Computed values

[the study of adsorption in HSE06+D4 (starting from r2SCAN+rVV10's structures)] monoclinic rhenium triiodide in P21/m, (110) face, slab: large: CO adsorption energy (HSE06+D4) = -0.56 eV
[the study of adsorption in HSE06+D4 (starting from r2SCAN+rVV10's structures)] monoclinic AgMg3PdP3O12 in C2/c, (110) face, slab: large: CO adsorption energy (HSE06+D4) = -0.91 eV
[the study of adsorption in HSE06+D4 (starting from r2SCAN's structures)] monoclinic ZnCuAgSiS4 in Pc, (010) face, slab: large: CO adsorption energy (HSE06+D4) = -0.57 eV
[the study of adsorption in HSE06+D4 (starting from r2SCAN+rVV10's structures)] orthorhombic SnPdS in Pca21, (010) face, slab: large: CO adsorption energy (HSE06+D4) = -0.84 eV